[PET-OMat-S (machine-learned potential)] PtPdGeSi [Pm] (remark: without LO-TO splitting): maximum zone-center phonon frequency (no LO-TO splitting) = 358 cm^-1
[PET-MAD-S 1.6 (machine-learned potential)] In2AlAsSb2 [#119]: formation energy = -0.3 eV atom⁻¹
[PET-OMat-S (machine-learned potential)] Cs2FeAsI [#46] (remark: doubtful: it relaxed to a cell whose proportions differ from the given one's by over 8%): mean atomic volume = 43 Å3/atom
[MACE-MPA-0+D3(BJ) (machine-learned potential)] Li7Cu2N3 [#166]: Voigt–Reuss–Hill shear modulus = 44.14 GPa, VRH-averaged elastic modulus E = 112.1 GPa, C11 = 139.3 GPa, C12 = 37.34 GPa, C13 = 20.08 GPa, C33 = 338.4 GPa